compound	space group	theory	remark	result
Cu4CdSi2S7	C2, #5	MACE-MPA-0 (machine-learned potential)	-	Voigt–Reuss–Hill shear modulus 28.76 GPa; modulus of elasticity (Hill average) 76.31 GPa; Poisson's ratio (Voigt–Reuss–Hill average) 0.327; longitudinal sound velocity vl (polycrystalline) 5.230 km s⁻¹; S-wave velocity of the polycrystalline material 2.653 km s⁻¹; Debye temperature derived from elastic moduli 333.0 K
Sc3CoCu2	P4/mmm, #123	MACE-MPA-0 (machine-learned potential)	without LO-TO splitting	top zone-centre optical mode 201 cm⁻¹